Simulation summary

## gas-phase TS connecting SiH3N(CH3)2 + H2O2 with SiH2(N(CH3)2)(OOH) + H2 by protolysis, on the singlet potential energy surface
ωB97X-D3(BJ) results
breaking Si–H bond length: 1.80 Å
Si–H Mayer BO (bond being broken): 0.45
breaking H–O bond length: 1.29 Å
H–O Mayer BO (bond being broken): 0.33
incipient Si–O bond distance: 1.99 Å
Mayer bond order of the incipient Si···O bond: 0.53

## the gas-phase abstraction SiH2Cl2 + F → SiHCl2 + HF
ωB97X-D3(BJ) results
length of the reacting Si–H bond in the first reactant: 1.47 Å
first-reactant Mayer bond order for the Si–H bond that undergoes reaction: 0.94
Hirshfeld partial charge on the Si atom of the first reactant: 0.35 e

## transition state for gas-phase oxidative addition of SiH2Cl2 to IrCl3 to give IrH(SiHCl2)Cl3, S = 1 pathway, step 2 of 2
ωB97X-D3(BJ) results
length of the Si–H bond that is cleaved in the reaction: 1.70 Å
Mayer bond index of the Si-H bond that the reaction cleaves: 0.47
r(Ir–Si) for the bond made in the reaction: 2.35 Å
Mayer bond order of the Ir–Si bond formed in the reaction: 0.65
r(Ir–H) for the bond made in the reaction: 1.69 Å
Mayer bond order of the Ir–H bond formed in the reaction: 0.45

## reactant complex of the gas-phase insertion SiH(N(CH3)2)3 + SiF2 → CH3N(CH3)Si(N(CH3)2)(SiHF2)N(CH3)CH3, multiplicity: singlet
ωB97X-D3(BJ) results
length of the Si–H bond that is cleaved in the reaction: 1.48 Å
Mayer bond index of the Si-H bond that the reaction cleaves: 0.99
Si–Si distance (bond formed in the reaction): 3.09 Å
Si–Si Mayer bond order (bond formed in the reaction): 0.03
r(Si–H) for the bond made in the reaction: 3.61 Å
Mayer bond order of the Si–H bond formed in the reaction: 0.00

## the second transition state in the aqueous oxidation of the Si-H bond of SiH(GeH3)(OH)-H (a cluster model of SiGe) by H2O2, 3 further explicit waters, etchant at 1 mol/L, multistep oxidation; at this point: H-O forms, Si-H breaks, O-O breaks and H transfer
B3LYP-D4/C-PCM results
r(Si–H_leaving): 1.603 Å
magnitude of the imaginary frequency ν‡: 586 cm-1

## intermediate in the aqueous oxidation of the Si-H bond of Si(OSiH3)(SiH3)2-H (a cluster model of silicon's native oxide) by H2O2 with F⁻, 3 further explicit waters, etchant at 1 mol/L, its parts already together, multistep oxidation; at this point: adduct
B3LYP-D4/C-PCM results
r(Si–H_leaving): 1.486 Å

## gas-phase insertion SiH(N(CH3)2)3 + GeH2 → CH3N(CH3)Si(GeH3)(N(CH3)2)N(CH3)CH3
ωB97X-D3(BJ) results
Si–H distance in the product (broken bond): 3.27 Å
residual Si···H Mayer bond order in the product after cleavage of that bond: 0.00
Si-Ge distance in the product (new bond): 2.38 Å
BO_Mayer(Si–Ge) of the new bond in the product: 0.99
Ge-H distance in the product (new bond): 1.54 Å
BO_Mayer(Ge–H) of the new bond in the product: 0.95

## the third transition state in the aqueous cleavage of the Si-H bond of Si-H at a corner of a ten-atom cage cut from silicon and capped with H, as on a (111) face (a cluster model of silicon) by OH⁻ with N(CH3)4⁺, 3 further explicit waters, etchant at 1 mol/L, its parts already together, associative path; at this point: H transfer
B3LYP-D4/C-PCM results
r(Si–H_leaving): 3.344 Å
magnitude of the imaginary frequency ν‡: 773 cm-1